Formula	Symmetry	System	Functional	Remark	Result
α-quartz SiO<sub>2</sub>	P3<sub>2</sub>21	Se at the O position, charge -1, spin 1/2, about C1 symmetry, nucleus: O with 2 Si at 1.60 to 1.61 Å, 3.47 Å from the atom with the most spin	r2SCAN on HSE06 geometries	this charge is never the stable one; in a test radical the isotropic part was over 25% off the all-electron value	isotropic part of the ¹⁷O hyperfine tensor -13.6 MHz; anisotropic part b of the ¹⁷O hyperfine interaction (A∥ = a<sub>iso</sub> + 2b) -0.96 MHz
monoclinic HfO<sub>2</sub>	P2<sub>1</sub>/c	W at an interstitial site, charge -1, spin 1/2, about C1 symmetry, nucleus: O with 4 Hf at 2.15 to 2.30 Å and 1 W at 2.28 Å, 2.28 Å from the atom with the most spin	HSE06	-	isotropic part of the ¹⁷O hyperfine tensor -7.03 MHz; anisotropic part b of the ¹⁷O hyperfine interaction (A∥ = a<sub>iso</sub> + 2b) -1.57 MHz; C<sub>Q</sub>(¹⁷O) -2.16 MHz; quadrupolar asymmetry parameter η<sub>Q</sub> 0.77; spin density integrated over the atom's Voronoi cell 0.028 electrons; s-orbital spin population in the atom's PAW sphere 0.001 electrons